Calculated properties

crystal, space group, system, functional, remark, result
BeZn₃Te₄, I-42m, hydrogen interstitial defect (Hᵢ), HSE06, -, (−1/+1) level relative to the valence band maximum 0.93 eV; (−1/+1) level's depth below the conduction band minimum 1.85 eV
Sr₂OCN₂, R-3m, strontium interstitial (Srᵢ), DD-RSH-CAM, further charges may be stable, (+1/+2) level relative to the valence band maximum 4.01 eV; (+1/+2) level's depth below the conduction band minimum 2.38 eV; (0/+1) level relative to the valence band maximum 4.64 eV; (0/+1) level's depth below the conduction band minimum 1.75 eV
CuScSb2S5, Cmc21, Sc vacancy, r2SCAN+rVV10 with HSE06 band edges, further charges may be stable, (−1/+1) level relative to the valence band maximum 0.24 eV; (−1/+1) level's depth below the conduction band minimum 1.33 eV; (−3/−1) level relative to the valence band maximum 0.56 eV; (−3/−1) level's depth below the conduction band minimum 1.02 eV
HgAg₄Ge₂S₇, Cc, germanium antisite on the mercury site (GeHg), HSE06, further charges may be stable, (0/+2) level relative to the valence band maximum 0.66 eV; (0/+2) level's depth below the conduction band minimum 0.96 eV